Computed values

Within r2SCAN meta-GGA, Ca4Au3Bi [R-3m] is found to have a V/N of 26.0 Å^3/atom. A thin (001)-oriented layer of Mg-Rh-Zn compound MgRhZn (slab thickness of about 14 Å, indexed in the ordered cell, Mg atoms nearest the surface replaced with In) was studied in mBEEF (remark: doubtful), where its work function Φ equals 4.26 eV. Within r2SCAN+D3(BJ), rhombohedral TiZrTaSe6 (titanium zirconium tantalum selenide) [R3] is found to have an electronic density of states near the Fermi level (within about 0.2 eV) of 0.416 states/eV per atom. A (100) slab of tetragonal Cu-In compound Cu8In [I4/mmm] (slab thickness = 7.8 Å) was studied in r2SCAN meta-GGA (remark: doubtful), where its work function Φ equals 4.48 eV. rhombohedral CaMgSn2O6 (calcium magnesium tin oxide) [R3] was studied in r2SCAN meta-GGA, where its formation enthalpy equals -2.42 eV atom⁻¹. monoclinic Ag-Al compound Ag5Al3 [C2/m] was studied in r2SCAN meta-GGA, where its electronic density of states near the Fermi level (within about 0.4 eV) equals 0.233 states/eV per atom. A (10-11) slab of rhombohedral In2Te3 (indium telluride) [R-3c] (slab thickness = 12.2 Å) was studied in rMS-RPBEl, where its valence band maximum below the vacuum level equals 5.03 eV. A zirconium substitutional on calcium in orthorhombic Ca2MnNi3As4 (calcium manganese nickel arsenide) [C222] (1 in every 6 substituted) was studied in DFT-LDA, where its electronic density of states near the Fermi level (within about 0.4 eV) equals 0.473 states/eV per atom, its spin polarization near E_F equals -5.42 %, its total magnetization of the cell equals 10.94 μ_B and its largest on-site spin moment equals 3.756 μ_B. A molybdenum substitutional on niobium in tetragonal Ta2NbSb (tantalum niobium antimonide) [P42/mmc] (1 in every 8 substituted) was studied in PET-OMat-S (machine-learned potential), where its ΔE_sub equals 0.33 eV. monoclinic Ru-Pt compound Ru5Pt7 [Cm] was studied in r2SCAN meta-GGA, where its electronic density of states near the Fermi level (within about 0.4 eV) equals 0.991 states/eV per atom. A (11-20) slab of rhombohedral InGeTe2 [R-3m] (slab thickness = 6.4 Å) was studied in r2SCAN meta-GGA, where its work function Φ equals 4.73 eV. Within OFR2, Hg substituting for In in Ag5InSn [C2/c] (1 in 4) is found to have an electronic density of states near the Fermi level (within about 0.4 eV) of 0.266 states/eV per atom. A (11-20) slab of rhombohedral Mn-Fe compound Mn3Fe5 [R-3m] (slab thickness = 4.8 Å) was studied in r2SCAN meta-GGA (remark: doubtful), where its work function Φ equals 3.97 eV. Within r2SCAN meta-GGA, the (001) surface of NbW6Mo5 [Immm] (6.7 Å film) is found to have a work function Φ of 4.78 eV. orthorhombic Zr2SSe3 [Pmn21] was studied in rev-vdW-DF2 (remark: doubtful: it includes the strain energy of another functional's geometry), where its formation enthalpy equals -1.46 eV atom⁻¹. A thin (001)-oriented layer of MnSi2 (manganese silicide) (ca. 15 Å thick, outermost silicon exchanged for tin) was studied in PBEsol+DMFT, where its maximum PM-phase persistent d-shell moment equals 0.735 μ_B, its largest instantaneous d-shell moment m_inst equals 1.899 μ_B and its quasi-particle mass in units of the bare band mass equals 2.024. Within HSE06 hybrid DFT, La3Pd [Pnma] (remark: doubtful: it includes the strain energy of another functional's geometry) is found to have a formation enthalpy of -0.50 eV atom⁻¹. Within HSE06 hybrid DFT, Ir3Co4 [P-1] (remark: doubtful: it includes the strain energy of another functional's geometry) is found to have a formation enthalpy of 0.06 eV atom⁻¹. A neutral phosphorus antisite on the mercury site in monoclinic AgHgPS4 [Pc] (28-atom supercell) was studied in PBE0, where its calculated energy gap between occupied and unoccupied states equals 1.783 eV, its total magnetization of the cell equals 1 μ_B and its largest on-site spin moment equals 0.300 μ_B. Within HSEsol, a (001) slab of monoclinic Pd-Au-Al compound Pd5AuAl6 [P2/m] (slab thickness = 13.0 Å) (remark: doubtful: it includes the strain energy of another functional's geometry) is found to have a surface energy per unit area of 1.45 J/m^2. In substituting for Si (site 3 of 3) in Fe11Si5 [Pm-3m] (1 in 10) was studied in DFT (PBEsol), where its a equals 5.549 Å, its average nearest-neighbor distance at the 8-coordinate dopant site equals 2.507 Å and its relative variation of the volume per atom equals 2.564 %. Ti2Mn2NiRuAl2 [P-4m2] was studied in MACE-MPA-0 (machine-learned potential), where its V/N equals 13.4 Å^3/atom. In substituting for Sn in AuAg2Sn [P4/mmm] (1 in 8) was studied in HSE06 hybrid DFT (remark: doubtful: it includes the strain energy of another functional's geometry), where its ΔE_sub equals -0.27 eV. Pb2SnMgS4 [P-1] was studied in r2SCAN meta-GGA, where its V/N equals 23.9 Å^3/atom. The (001) surface of PtSbAs [P21/c] (9.4 Å film) was studied in HSE06 hybrid DFT (remark: doubtful: it includes the strain energy of another functional's geometry), where its surface energy per unit area equals 0.86 J/m^2. A neutral vacant indium site (next to 9 In) in trigonal Co-In compound CoIn8 [P31m] (27-site supercell, μ_In at the In-rich limit) was studied in r2SCAN meta-GGA, where its E_f equals 0.99 eV. A neutral copper antisite on the titanium site in orthorhombic Ti-Ni-Cu-Al compound TiNi2CuAl2 [Amm2] (pure-element reservoirs, 24-atom supercell) was studied in DFT (PBEsol), where its E_f equals 0.36 eV. Within r2SCAN meta-GGA, a (10-10) slab of hexagonal Zr-Au-Al compound ZrAu2Al [P63/mmc] (slab thickness = 7.6 Å) is found to have a ⟨d_NN⟩ of 2.679 Å, a slab thickness between the outermost nuclei of 6.198 Å and a separation of the closest pair of atoms of 2.598 Å. cubic Mo-Pd compound MoPd12 [Im-3] was studied in MEAM (force field), where its softest optical mode frequency at q = 0 (negative if unstable) equals 54.64 cm⁻¹. A neutral H interstitial in La2Pd4InSi3 [P-4m2] (30-atom cell) was studied in r2SCAN+SOC, where its electronic density of states near the Fermi level (within about 0.4 eV) equals 0.498 states/eV per atom. A neutral vacant cobalt site in rhombohedral CdCoC2O6 [R-3] (pure-element reservoirs, 40-atom supercell) was studied in HSE06 hybrid DFT (remark: doubtful: it includes the strain energy of another functional's geometry), where its E_f equals 6.52 eV. A (100) slab of tetragonal Ba-Ag-Zn compound BaAg2Zn2 [I4/mmm] (slab thickness = 4.7 Å) was studied in r2SCAN meta-GGA, where its work function Φ equals 3.16 eV.